Crystal	Symmetry	Case	Theory	Formation energy [eV per atom]	observed
IrMo₃Te₅	No. 2	-	r2SCAN+rVV10	-0.3	-
CaMnTiN₃	No. 12	-	r²SCAN	-1.3	-
BeInAlSiN₄	No. 7	-	HSE06	-0.9	-
Ti5C2S	Pmmn	-	r²SCAN	-0.9	-
Ta₄Fe₃Co₃Si₂	No. 187	-	r²SCAN	-0.4	-
FePdSnGeS₄	No. 14	-	r2SCAN+rVV10	-0.5	-
Sc4N	C2/m	-	r²SCAN	-0.9	-
Li2BeF4	Pnma	-	r2SCAN+rVV10	-3.4	Li2BeF4 (R-3): formation enthalpy = -2274 kJ/mol (298 K)
Na₉Fe₄Mo₅O₂₄(PO₄)	No. 160	-	r2SCAN+U	-2.1	-
YNi₂F₇	No. 4	-	r2SCAN+U	-3.2	-
MnPdGe₂	No. 14	-	r²SCAN	-0.3	-
In₄Si	No. 11	-	r²SCAN	0.0	-
(NH₄)₂Rb₃Al₄TaF₂₂	No. 1	-	HSE06	-2.8	-
PtInSi₂	No. 11	-	r²SCAN	-0.4	-
Mg₃VO₄	No. 10	-	HSE06	-2.7	-
molybdenum triselenide	No. 4	-	r2SCAN+rVV10	-0.5	-
AgZrO₃	No. 139	-	r²SCAN	-2.0	-
IrTaO₄	No. 109	-	r²SCAN	-2.1	-
Ru3Pd	R-3m	-	r²SCAN	0.0	-
BiFe₂TaO₈	No. 44	-	r2SCAN+U	-1.9	-
SrNiAg	No. 62	-	r²SCAN	0.0	-
SrCa₄Si₂	No. 8	-	r²SCAN	-0.4	-
indium vanadate	No. 11	without spin polarization	r²SCAN	-2.1	-
AgPtAuO₂	No. 10	-	r²SCAN	-0.4	-